Simulation summary

When LiPO3 (monoclinic, P2/c) is measured, the formation enthalpy is -1254.8 kJ/mol, or -2.601 eV/atom (298 K). PBE+D3 gives lithium metaphosphate (LiPO3) (space group R3m) an enthalpy of formation of -1.96 eV atom⁻¹.
HSE06@PBE gives RbLiTa2O6 (space group Fm-3m) (at 7.5 GPa) a theoretical energy band gap of 4.06 eV.
In experiments on YNbO4 (C2/c), the density is 5.52 g/cm³. PBEsol predicts that YNbO4 (space group P-4m2) has an a-axis length of 3.555 Å, a unit cell dimension c of 5.347 Å, a ρ_calc of 6.041 g/cm³ and a mean NN distance of 2.088 Å.
rigid-ion Morse (force field) predicts that MgZn2O3 (space group R3) ((0001) biaxial strain, ε = +1.6%) has an average volume per atom of 11.8 Å^3/atom.